| Formula | Symmetry | Method | Result | experimental value |
|---|---|---|---|---|
| SrBa2SeO6 | Fm-3m | Boltzmann equation in the hybrid HSE06 | share of the lattice thermal conductivity that is tunnelling between modes at 300 K by the Boltzmann equation in HSE06 9.00 %; ratio of the best direction's lattice thermal conductivity to the worst's at 300 K by the Boltzmann equation in HSE06 1.00; lattice thermal conductivity in its worst direction at 300 K by the Boltzmann equation in HSE06 2.58 W/(m K); mean width of the phonons, as a share of their frequency, at 300 K by the Boltzmann equation in HSE06 2.70 %; mean lattice thermal conductivity in HSE06 at 300 K 2.58 W/(m K) | - |
| Y2GeP | Cmcm | Boltzmann equation in the hybrid HSE06 | share of the lattice thermal conductivity that is tunnelling between modes at 300 K by the Boltzmann equation in HSE06 1.98 %; mean width of the phonons, as a share of their frequency, at 300 K by the Boltzmann equation in HSE06 0.88 % | - |
| calcium scandium oxide (CaSc2O4) | Pnma | Boltzmann equation in the hybrid HSE06 | share of the lattice thermal conductivity that is tunnelling between modes at 300 K by the Boltzmann equation in HSE06 10.39 %; ratio of the lattice thermal conductivity in HSE06 at 300 K in the best direction to that in the worst 2.37; lattice thermal conductivity in HSE06 at 300 K in the worst direction 4.61 W/(m K); mean width of the phonons, as a share of their frequency, in HSE06 at 300 K 1.9 %; mean lattice thermal conductivity at 300 K by the Boltzmann equation in HSE06 6.76 W/(m K) | - |
| β-TiAl2O5 | - | Boltzmann equation in the hybrid HSE06 | share of the lattice thermal conductivity that is tunnelling between modes at 300 K by the Boltzmann equation in HSE06 7.72 %; lattice thermal conductivity in its worst direction at 300 K by the Boltzmann equation in HSE06 10.35 W/(m K); mean width of the phonons, as a share of their frequency, in HSE06 at 300 K 2.8 %; mean lattice thermal conductivity in HSE06 at 300 K 11.43 W/(m K) | thermal conductivity = 2 W/(m K) (tialite, ceramic, sintered at 1500 C, density only 2.9-3.0 g/cm3) |
| lanthanum molybdenum oxide (La3MoO6) | R-3 | Boltzmann equation in the hybrid HSE06 | share of the lattice thermal conductivity that is tunnelling between modes at 300 K by the Boltzmann equation in HSE06 5.65 %; mean width of the phonons, as a share of their frequency, at 300 K by the Boltzmann equation in HSE06 2.10 % | - |
| chalcopyrite MgSnAs2 | I-42d | Boltzmann equation in the hybrid HSE06 | share of the lattice thermal conductivity that is tunnelling between modes at 300 K by the Boltzmann equation in HSE06 0.84 %; ratio of the best direction's lattice thermal conductivity to the worst's at 300 K by the Boltzmann equation in HSE06 1.06; lattice thermal conductivity in its worst direction at 300 K by the Boltzmann equation in HSE06 13.65 W/(m K); mean width of the phonons, as a share of their frequency, at 300 K by the Boltzmann equation in HSE06 0.70 %; mean lattice thermal conductivity at 300 K by the Boltzmann equation in HSE06 13.94 W/(m K); mean lattice thermal conductivity in HSE06 at 300 K in grains of 20 nm 2.44 W/(m K) | - |
| wurtsalt ZrZnN2 | P3m1 | Boltzmann equation in the hybrid HSE06 | share of the lattice thermal conductivity that is tunnelling between modes at 300 K by the Boltzmann equation in HSE06 2.48 %; ratio of the best direction's lattice thermal conductivity to the worst's at 300 K by the Boltzmann equation in HSE06 1.07; lattice thermal conductivity in its worst direction at 300 K by the Boltzmann equation in HSE06 8.87 W/(m K); mean width of the phonons, as a share of their frequency, at 300 K by the Boltzmann equation in HSE06 2.99 %; mean lattice thermal conductivity in HSE06 at 300 K 9.3 W/(m K) | - |
| Ba3As2O8 | R-3m | Boltzmann equation in the hybrid HSE06 | share of the lattice thermal conductivity that is tunnelling between modes at 300 K by the Boltzmann equation in HSE06 31.84 %; ratio of the best direction's lattice thermal conductivity to the worst's at 300 K by the Boltzmann equation in HSE06 1.26; lattice thermal conductivity in its worst direction at 300 K by the Boltzmann equation in HSE06 0.92 W/(m K); mean width of the phonons, as a share of their frequency, at 300 K by the Boltzmann equation in HSE06 7.01 %; mean lattice thermal conductivity in HSE06 at 300 K 0.999 W/(m K) | - |
| calcium vanadium oxide (Ca2V3O8) | C2/m | Boltzmann equation in the hybrid HSE06 | share of the lattice thermal conductivity that is tunnelling between modes at 300 K by the Boltzmann equation in HSE06 12.45 %; mean width of the phonons, as a share of their frequency, at 300 K by the Boltzmann equation in HSE06 4.16 % | - |
| cubic Y2O3 | Ia-3 | Boltzmann equation in the hybrid HSE06 | share of the lattice thermal conductivity that is tunnelling between modes at 300 K by the Boltzmann equation in HSE06 7.09 %; ratio of the best direction's lattice thermal conductivity to the worst's at 300 K by the Boltzmann equation in HSE06 1.00; lattice thermal conductivity in HSE06 at 300 K in the worst direction 12.93 W/(m K); mean width of the phonons, as a share of their frequency, at 300 K by the Boltzmann equation in HSE06 1.37 %; mean lattice thermal conductivity at 300 K by the Boltzmann equation in HSE06 12.93 W/(m K) | thermal conductivity = 13.4 W/(m K) (single crystal, 298 K) |
| MgCu2SiSe2S2 | C2 | Boltzmann equation in the hybrid HSE06 | share of the lattice thermal conductivity that is tunnelling between modes at 300 K by the Boltzmann equation in HSE06 2.69 %; ratio of the lattice thermal conductivity in HSE06 at 300 K in the best direction to that in the worst 1.15; lattice thermal conductivity in HSE06 at 300 K in the worst direction 3.90 W/(m K); mean width of the phonons, as a share of their frequency, in HSE06 at 300 K 3.0 %; mean lattice thermal conductivity at 300 K by the Boltzmann equation in HSE06 4.18 W/(m K) | - |
| CuGeAsTe | R3m | Boltzmann equation in the hybrid HSE06 | share of the lattice thermal conductivity that is tunnelling between modes at 300 K by the Boltzmann equation in HSE06 0.41 %; mean width of the phonons, as a share of their frequency, in HSE06 at 300 K 0.9 % | - |
| thallium manganese sulfide (TlMn2S4) | P2/m | Boltzmann equation in the hybrid HSE06 | share of the lattice thermal conductivity that is tunnelling between modes at 300 K by the Boltzmann equation in HSE06 5.56 %; mean width of the phonons, as a share of their frequency, at 300 K by the Boltzmann equation in HSE06 6.78 % | - |
| aluminum antimonide (AlSb) | F-43m | Boltzmann equation in the hybrid HSE06 | share of the lattice thermal conductivity that is tunnelling between modes at 300 K by the Boltzmann equation in HSE06 0.40 %; ratio of the best direction's lattice thermal conductivity to the worst's at 300 K by the Boltzmann equation in HSE06 1.00; lattice thermal conductivity in its worst direction at 300 K by the Boltzmann equation in HSE06 60.69 W/(m K); mean width of the phonons, as a share of their frequency, at 300 K by the Boltzmann equation in HSE06 0.16 %; mean lattice thermal conductivity at 300 K by the Boltzmann equation in HSE06 60.69 W/(m K); mean lattice thermal conductivity in HSE06 at 300 K in grains of 20 nm 6.21 W/(m K) | thermal conductivity = 60 W/(m K) (298 K, undoped) |
| InCa2SbN4 | Pmn21 | Boltzmann equation in the hybrid HSE06 | share of the lattice thermal conductivity that is tunnelling between modes at 300 K by the Boltzmann equation in HSE06 1.05 %; ratio of the best direction's lattice thermal conductivity to the worst's at 300 K by the Boltzmann equation in HSE06 1.87; lattice thermal conductivity in its worst direction at 300 K by the Boltzmann equation in HSE06 12.55 W/(m K); mean width of the phonons, as a share of their frequency, in HSE06 at 300 K 0.9 %; mean lattice thermal conductivity at 300 K by the Boltzmann equation in HSE06 18.49 W/(m K) | - |
| Zn2SiS4 | I-42m | Boltzmann equation in the hybrid HSE06 | share of the lattice thermal conductivity that is tunnelling between modes at 300 K by the Boltzmann equation in HSE06 0.80 %; ratio of the best direction's lattice thermal conductivity to the worst's at 300 K by the Boltzmann equation in HSE06 1.42; lattice thermal conductivity in its worst direction at 300 K by the Boltzmann equation in HSE06 11.60 W/(m K); mean width of the phonons, as a share of their frequency, at 300 K by the Boltzmann equation in HSE06 1.57 %; mean lattice thermal conductivity in HSE06 at 300 K 13.2 W/(m K) | - |
| ZnRaOS | Cmcm | Boltzmann equation in the hybrid HSE06 | share of the lattice thermal conductivity that is tunnelling between modes at 300 K by the Boltzmann equation in HSE06 5.11 %; ratio of the best direction's lattice thermal conductivity to the worst's at 300 K by the Boltzmann equation in HSE06 1.71; lattice thermal conductivity in HSE06 at 300 K in the worst direction 2.12 W/(m K); mean width of the phonons, as a share of their frequency, at 300 K by the Boltzmann equation in HSE06 3.47 %; mean lattice thermal conductivity at 300 K by the Boltzmann equation in HSE06 2.86 W/(m K) | - |
| wurtz-stannite SnCdLi2S4 | - | Boltzmann equation in the hybrid HSE06 | share of the lattice thermal conductivity that is tunnelling between modes at 300 K by the Boltzmann equation in HSE06 1.87 %; ratio of the best direction's lattice thermal conductivity to the worst's at 300 K by the Boltzmann equation in HSE06 2.31; lattice thermal conductivity in its worst direction at 300 K by the Boltzmann equation in HSE06 3.53 W/(m K); mean width of the phonons, as a share of their frequency, at 300 K by the Boltzmann equation in HSE06 1.37 %; mean lattice thermal conductivity in HSE06 at 300 K 5.96 W/(m K) | - |
| Al2ZnGeN4 | I-42m | Boltzmann equation in the hybrid HSE06 | share of the lattice thermal conductivity that is tunnelling between modes at 300 K by the Boltzmann equation in HSE06 0.20 %; ratio of the best direction's lattice thermal conductivity to the worst's at 300 K by the Boltzmann equation in HSE06 1.11; lattice thermal conductivity in its worst direction at 300 K by the Boltzmann equation in HSE06 75.46 W/(m K); mean width of the phonons, as a share of their frequency, at 300 K by the Boltzmann equation in HSE06 0.43 %; mean lattice thermal conductivity in HSE06 at 300 K 80.8 W/(m K) | - |
| strontium zinc nitride (SrZn2N2) | P-3m1 | Boltzmann equation in the hybrid HSE06 | share of the lattice thermal conductivity that is tunnelling between modes at 300 K by the Boltzmann equation in HSE06 2.64 %; ratio of the lattice thermal conductivity in HSE06 at 300 K in the best direction to that in the worst 1; lattice thermal conductivity in HSE06 at 300 K in the worst direction 9.20 W/(m K); mean width of the phonons, as a share of their frequency, in HSE06 at 300 K 2.9 %; mean lattice thermal conductivity at 300 K by the Boltzmann equation in HSE06 9.22 W/(m K) | - |
| zirconium palladium carbide (Zr3PdC) | Cmcm | Boltzmann equation in the hybrid HSE06 | share of the lattice thermal conductivity that is tunnelling between modes at 300 K by the Boltzmann equation in HSE06 1.26 %; mean width of the phonons, as a share of their frequency, at 300 K by the Boltzmann equation in HSE06 0.59 % | - |
| Ga5P3Te3 | Pmm2 | Boltzmann equation in the hybrid HSE06 | share of the lattice thermal conductivity that is tunnelling between modes at 300 K by the Boltzmann equation in HSE06 1.08 %; mean width of the phonons, as a share of their frequency, at 300 K by the Boltzmann equation in HSE06 1.00 % | - |
| indium molybdenum oxide (In2MoO6) | P42/mnm | Boltzmann equation in the hybrid HSE06 | share of the lattice thermal conductivity that is tunnelling between modes at 300 K by the Boltzmann equation in HSE06 11.80 %; ratio of the best direction's lattice thermal conductivity to the worst's at 300 K by the Boltzmann equation in HSE06 1.08; lattice thermal conductivity in its worst direction at 300 K by the Boltzmann equation in HSE06 5.56 W/(m K); mean width of the phonons, as a share of their frequency, at 300 K by the Boltzmann equation in HSE06 4.58 %; mean lattice thermal conductivity at 300 K by the Boltzmann equation in HSE06 5.86 W/(m K); mean lattice thermal conductivity in HSE06 at 300 K in grains of 20 nm 3.38 W/(m K) | - |
| Y2W2O9 | P21/c | Boltzmann equation in the hybrid HSE06 | share of the lattice thermal conductivity that is tunnelling between modes at 300 K by the Boltzmann equation in HSE06 24.00 %; mean width of the phonons, as a share of their frequency, at 300 K by the Boltzmann equation in HSE06 2.80 % | - |
| strontium lanthanum oxide (SrLa2O4) | Fd-3m | Boltzmann equation in the hybrid HSE06 | share of the lattice thermal conductivity that is tunnelling between modes at 300 K by the Boltzmann equation in HSE06 4.54 %; ratio of the best direction's lattice thermal conductivity to the worst's at 300 K by the Boltzmann equation in HSE06 1.00; lattice thermal conductivity in its worst direction at 300 K by the Boltzmann equation in HSE06 7.83 W/(m K); mean width of the phonons, as a share of their frequency, at 300 K by the Boltzmann equation in HSE06 2.86 %; mean lattice thermal conductivity at 300 K by the Boltzmann equation in HSE06 7.83 W/(m K); mean lattice thermal conductivity in HSE06 at 300 K in grains of 20 nm 2.28 W/(m K) | - |
| lithium strontium arsenide (LiSrAs) | Pnma | Boltzmann equation in the hybrid HSE06 | share of the lattice thermal conductivity that is tunnelling between modes at 300 K by the Boltzmann equation in HSE06 6.00 %; ratio of the best direction's lattice thermal conductivity to the worst's at 300 K by the Boltzmann equation in HSE06 1.79; lattice thermal conductivity in its worst direction at 300 K by the Boltzmann equation in HSE06 1.91 W/(m K); mean width of the phonons, as a share of their frequency, at 300 K by the Boltzmann equation in HSE06 2.20 %; mean lattice thermal conductivity in HSE06 at 300 K 2.53 W/(m K) | - |
| MgSc2Te4 | Fd-3m | Boltzmann equation in the hybrid HSE06 | share of the lattice thermal conductivity that is tunnelling between modes at 300 K by the Boltzmann equation in HSE06 3.78 %; ratio of the best direction's lattice thermal conductivity to the worst's at 300 K by the Boltzmann equation in HSE06 1.00; lattice thermal conductivity in its worst direction at 300 K by the Boltzmann equation in HSE06 4.07 W/(m K); mean width of the phonons, as a share of their frequency, in HSE06 at 300 K 1.4 %; mean lattice thermal conductivity at 300 K by the Boltzmann equation in HSE06 4.07 W/(m K) | - |
| La2Pt2O7 | Fd-3m | Boltzmann equation in the hybrid HSE06 | share of the lattice thermal conductivity that is tunnelling between modes at 300 K by the Boltzmann equation in HSE06 3.78 %; ratio of the best direction's lattice thermal conductivity to the worst's at 300 K by the Boltzmann equation in HSE06 1.00; lattice thermal conductivity in its worst direction at 300 K by the Boltzmann equation in HSE06 13.09 W/(m K); mean width of the phonons, as a share of their frequency, at 300 K by the Boltzmann equation in HSE06 1.50 %; mean lattice thermal conductivity in HSE06 at 300 K 13.09 W/(m K) | - |
| YIn(PO4)2 | I-4m2 | Boltzmann equation in the hybrid HSE06 | share of the lattice thermal conductivity that is tunnelling between modes at 300 K by the Boltzmann equation in HSE06 5.33 %; ratio of the best direction's lattice thermal conductivity to the worst's at 300 K by the Boltzmann equation in HSE06 1.37; lattice thermal conductivity in its worst direction at 300 K by the Boltzmann equation in HSE06 5.16 W/(m K); mean width of the phonons, as a share of their frequency, at 300 K by the Boltzmann equation in HSE06 1.64 %; mean lattice thermal conductivity in HSE06 at 300 K 5.8 W/(m K) | - |
| ordered CdSiAs0.5P1.5 | C2 | Boltzmann equation in the hybrid HSE06 | share of the lattice thermal conductivity that is tunnelling between modes at 300 K by the Boltzmann equation in HSE06 0.64 %; ratio of the best direction's lattice thermal conductivity to the worst's at 300 K by the Boltzmann equation in HSE06 1.09; lattice thermal conductivity in its worst direction at 300 K by the Boltzmann equation in HSE06 10.36 W/(m K); mean width of the phonons, as a share of their frequency, at 300 K by the Boltzmann equation in HSE06 0.90 %; mean lattice thermal conductivity in HSE06 at 300 K 10.76 W/(m K) | - |
| lanthanum magnesium molybdenum oxide (La4MgMo2O12) | P-1 | Boltzmann equation in the hybrid HSE06 | share of the lattice thermal conductivity that is tunnelling between modes at 300 K by the Boltzmann equation in HSE06 21.43 %; mean width of the phonons, as a share of their frequency, at 300 K by the Boltzmann equation in HSE06 4.54 % | - |
| zircon-type VScO4 | - | Boltzmann equation in the hybrid HSE06 | share of the lattice thermal conductivity that is tunnelling between modes at 300 K by the Boltzmann equation in HSE06 21.84 %; ratio of the best direction's lattice thermal conductivity to the worst's at 300 K by the Boltzmann equation in HSE06 1.01; lattice thermal conductivity in its worst direction at 300 K by the Boltzmann equation in HSE06 3.49 W/(m K); mean width of the phonons, as a share of their frequency, in HSE06 at 300 K 4.4 %; mean lattice thermal conductivity in HSE06 at 300 K 3.52 W/(m K) | - |